DFT (r2SCAN) gives W₃TcAs₈ (C2/m) (remark: with spin-orbit coupling) an energy relative to competing phases of 51 meV/atom.
DFT (r2SCAN) gives HfTaCo₅Ni (Immm) a density of 12.08 g/cc, an energy relative to competing phases of 90 meV/atom, a cohesive energy per atom of 5.46 eV/atom and a DOS(E_F) of 0.62 per eV per atom.